Calculated properties

When bulk MgO (rock-salt, Fm-3m) is measured, the band gap is 7.8 eV (approximate). PBE+D3(BJ) predicts that a MgO(0 0 1) slab in Fm-3m (12.6 Å film) has a calculated smallest direct gap of 3.724 eV.